Calculated properties

Crystal; Space group; Case; experiment; Theory; Remark; Theoretical band gap [eV]
monoclinic Pd2Te3; No. 12; -; -; OFR2; -; 0.0
tetragonal ScTiCo8Au2; No. 115; -; -; PBEsol; -; 0.0
orthorhombic Sn3O4 (tritin tetroxide); No. 55; (100) surface plane, 18.2-Å-thick slab; bulk Sn3O4 (phase not stated): band gap = 2.9 eV (approximate value); PBEsol; -; 1.0
BaPtNiAl5; Imm2; (100) surface, 10.3 Å film; -; WC; -; 0.0
Ta4Ir; I4/m; (101) surface, 9.0 Å film; -; HLE17; -; 0.0
monoclinic In6GaB3P4As6; No. 5; -; -; HSE06; -; 0.7
Be3HgSe4; P-43m; -; -; LDA; -; 1.6
rhombohedral MgVN2; No. 166; (11-20) surface plane, 5.8-Å-thick slab; -; HSE06; doubtful; 0.6
hexagonal MgCuAs; No. 186; -; -; HSE06; -; 0.4
zinc-blende GaN; F-43m; -; band gap = 3.3 eV (zincblende, low temperature); HSE06; -; 3.0
tetragonal MgZn4Se5; No. 82; (100) surface plane, 18.0-Å-thick slab; -; r²SCAN; -; 1.6
monoclinic Bi2Sb4SeTe8; No. 8; 2D slab, 2-layer; -; HSE06+D3; -; 0.8
In2Ga3P5; I-4m2; (100) surface, 7.9 Å film; Ga0.6In0.4P (alloy, F-43m): optical gap = 1.85 eV (continuous film 3-3.5 nm thick on GaP(111), made by In ion implantation and annealing, optical absorption edge extrapolation); PBEsol; -; 1.0
monoclinic TiCo2NiSi2; No. 11; (010) surface plane, 5.4-Å-thick slab; -; HSE06; -; 0.0
monoclinic Hf3Zr2Se10; No. 12; 2D slab, 2-layer; -; HSE06+D3; -; 1.1
Mg2CuNiGe2; Ibam; (010) surface, 12.3 Å film; -; r2SCAN+rVV10; -; 0.0
rhombohedral SbSe2; No. 166; 2D slab, 2-layer; -; rVV10; -; 0.0
Mg8Ag6Sn; -; (10-11) film, about 13 Å thick (on the ordered crystal's own axes); -; r²SCAN; -; 0.0
tetragonal Ta2MoSi2; No. 127; -; -; HSE06; -; 0.0
hexagonal Ag3ZnIn3; No. 194; (0001) surface plane, 11.1-Å-thick slab; -; r²SCAN; -; 0.0
monoclinic Au6Ag2Zn3; No. 12; (100) surface plane, 4.6-Å-thick slab; -; SG4; -; 0.0
tetragonal Ca2LaCu; No. 99; (110) surface plane, 7.6-Å-thick slab; -; HISS+SOC; -; 0.0
orthorhombic K2TlBr3; No. 71; (001) surface plane, 13.9-Å-thick slab; -; LDA; -; 3.3
orthorhombic BaNCOI; No. 62; (001) surface plane, 5.9-Å-thick slab; -; r²SCAN; -; 4.8